{"formula": "Sn3PbTe4", "sg": "Pm-3m", "case": "at 3 GPa", "xc": "M08-HX", "theoretical band-gap energy [eV]": 2.47}
{"formula": "Pb3STeSe", "sg": "C2/m, No. 12", "case": "+2.4% biaxial strain parallel to (100), zero out-of-plane strain", "xc": "AM05", "theoretical band-gap energy [eV]": 0.48}
{"formula": "AgH2OCl", "sg": "Pmma", "case": "+2% biaxial strain in the (001) plane", "xc": "r²SCAN+D4", "theoretical band-gap energy [eV]": 2.05}
{"formula": "ytterbium oxychloride", "sg": "R-3m, No. 166", "xc": "B3LYP", "remark": "4f levels left out", "theoretical band-gap energy [eV]": 6.44}
{"formula": "Ge2SnCl7F", "sg": "Cm, No. 8", "xc": "HSE", "theoretical band-gap energy [eV]": 2.73}
{"formula": "C5As4", "sg": "R3c, No. 161", "xc": "HSE", "theoretical band-gap energy [eV]": 2.67}
{"formula": "WPd8", "sg": "I4/mmm", "case": "on the lattice of WRu8", "xc": "HSE", "theoretical band-gap energy [eV]": 0.00}
{"formula": "PbSnCdSe3 (lead tin cadmium selenide)", "sg": "Imm2, No. 44", "xc": "HSE", "theoretical band-gap energy [eV]": 0.36}
{"formula": "In3Al2N2As3", "sg": "R3m, No. 160", "xc": "HSE", "theoretical band-gap energy [eV]": 0.00}
{"formula": "Ga3Al2P4Sb", "sg": "Imm2", "case": "+4.5% biaxial strain in the (001) plane, other dimensions held", "xc": "LDA", "theoretical band-gap energy [eV]": 0.56}
{"formula": "Ti4Mo3", "sg": "C2/m", "xc": "HSE", "theoretical band-gap energy [eV]": 0.00}
{"formula": "CaMoS4 (calcium molybdenum sulfide)", "sg": "I41/a, No. 88", "xc": "HSE", "theoretical band-gap energy [eV]": 1.31}
{"formula": "CrGaF6", "sg": "R-3", "xc": "RS-DDH", "theoretical band-gap energy [eV]": 7.43}
{"formula": "C6H8Cl2N2Pd", "sg": "P2/c, No. 13", "xc": "HSE12s+SOC", "theoretical band-gap energy [eV]": 3.47}
{"formula": "tellurium", "sg": "C2/c, No. 15", "xc": "M05", "theoretical band-gap energy [eV]": 2.10, "experiment": "Te (P3121): band gap 0.33 eV"}
{"formula": "Y2OsPt3Si4", "sg": "P-4m2", "case": "-2.4% biaxial strain in the (001) plane", "xc": "r²SCAN", "theoretical band-gap energy [eV]": 0.00}
{"formula": "Pb3MoO6 (lead molybdenum oxide)", "sg": "C2/m, No. 12", "case": "under biaxial strain of -3% in the (001) plane", "xc": "WC", "theoretical band-gap energy [eV]": 1.06}
{"formula": "CaPbTi2O6 (calcium lead titanium oxide)", "sg": "Amm2, No. 38", "xc": "LDA", "theoretical band-gap energy [eV]": 2.27}
{"formula": "ordered SbGaS2.5Se0.5", "sg": "C2, No. 5", "xc": "B1WC", "theoretical band-gap energy [eV]": 1.98}
{"formula": "intermetallic Pt3AgCu4", "sg": "Pmm2, No. 25", "case": "ε_[010] = -2%, uniaxial", "xc": "GGA-PBEsol", "theoretical band-gap energy [eV]": 0.00}
{"formula": "ordered K2LiAl0.5Ga0.5P2", "sg": "I222, No. 23", "case": "pressurized to 8 GPa", "xc": "PBE0", "theoretical band-gap energy [eV]": 3.45}
{"formula": "MgPb3Sn2S6 (magnesium lead tin sulfide)", "sg": "P3m1, No. 156", "xc": "PBE0", "theoretical band-gap energy [eV]": 0.88}
{"formula": "diarsenic trisulfide", "sg": "Pnma, No. 62", "case": "using the As2Se3 cell parameters", "xc": "HSE06+D3(BJ)", "theoretical band-gap energy [eV]": 1.68, "experiment": "unstrained As2S3 (amorphous): optical gap 2.26 eV (298 K, photon energy where absorption coefficient is 100 cm-1)"}
{"formula": "LiLaNiSi", "sg": "F-43m", "xc": "HSE", "theoretical band-gap energy [eV]": 0.79}
{"formula": "Tl2H4AsPO8", "sg": "C2, No. 5", "xc": "DD-r²SCANH", "theoretical band-gap energy [eV]": 7.05}
{"formula": "intermetallic TiCoNiCu", "sg": "Pmmm, No. 47", "xc": "LDA", "theoretical band-gap energy [eV]": 0.00}
{"formula": "Co2AuCuSn4", "sg": "P-3m1", "xc": "PBEsol+DMFT", "theoretical band-gap energy [eV]": 0.00}
{"formula": "ordered Mg0.25Hg0.75S0.5Se0.5", "sg": "Fmm2, No. 42", "xc": "revPBE0", "theoretical band-gap energy [eV]": 1.69}
{"formula": "ScInSi2O7", "sg": "Imma, No. 74", "case": "under biaxial strain of -1% in the (001) plane", "xc": "HSE", "theoretical band-gap energy [eV]": 4.67}
{"formula": "intermetallic AgCuCoSn", "sg": "Pmmm, No. 47", "case": "+1.5% shear, axes [010] and [100]", "xc": "LAK", "theoretical band-gap energy [eV]": 0.00}
{"formula": "ordered Sc0.2Al0.4Ga0.4N", "sg": "C2, No. 5", "xc": "HSE", "theoretical band-gap energy [eV]": 4.25}
{"formula": "SiPH6F", "sg": "R3m, No. 160", "xc": "M11-L", "theoretical band-gap energy [eV]": 3.69}